Calculated properties

Compound  Space group  Functional  Plasma frequency [eV]  Rms Fermi velocity [×10⁵ m/s]  Resistivity times mean free path [×10⁻¹⁶ Ω m²]  Lowest plasma frequency [eV]  Highest plasma frequency [eV]  Resistivity times mean free path along best axis [×10⁻¹⁶ Ω m²]
Ag2RhZn3  Cmmm, orthorhombic  r2SCAN meta-GGA  5.95  8.67  13.1  5.32  7.01  9.96